DFT results

barium strontium zirconium oxide (BaSrZr2O6) (#121); vdW-DF-cx (remark: doubtful: it includes the strain energy of another functional's geometry); enthalpy of formation: -3.61 eV atom⁻¹